Computed values

Co5 Fe3 Pt8 [No. 38]; PET-OMat-S (machine-learned potential); ΔE_f: -0.1 eV per atom
C1 W1 Zr1 [No. 46]; MS2 (remark: doubtful: it includes the strain energy of another functional's geometry); ΔE_f: 0.1 eV per atom
Cr3 Ni1 Pb4 [No. 164]; SevenNet-l3i5 (machine-learned potential); ΔE_f: 0.5 eV per atom
Al1 Ga2 N3 [No. 146]; PBEsol (remark: doubtful: it includes the strain energy of another functional's geometry); ΔE_f: -0.8 eV per atom
K1 Ni1 Rb1 Sb2 [No. 63]; PBE; ΔE_f: -0.3 eV per atom
hexagonal WC [P-6m2]; PBE; ΔE_f: -0.2 eV per atom; vs experiment: formation enthalpy -38.1 kJ/mol (hexagonal, 298 K, error above 10%)
Al2 As5 Ga2 In1 [No. 160]; PBEsol; ΔE_f: -0.3 eV per atom
Cd2 O7 P1 V1 [No. 4]; PBE+U; ΔE_f: -2.2 eV per atom
Ge5 Si4 Sn1 [No. 119]; PBEsol; ΔE_f: 0.0 eV per atom
AlB3N4 [Imm2]; LAK (remark: doubtful: it includes the strain energy of another functional's geometry); ΔE_f: -1.0 eV per atom
Ga4Al2N3As3 [P3m1]; LDA; ΔE_f: -0.4 eV per atom
GaAl5P6 [P3m1]; r2SCAN (remark: doubtful: it includes the strain energy of another functional's geometry); ΔE_f: -0.7 eV per atom